Simulation summary

1. ordered Ga$_{0.2}$Al$_{0.8}$P(100) (space group #119), 5.8 Å film: r²SCAN (remark: doubtful: it includes the strain energy of another functional's geometry) surface energy 1.1 J/m²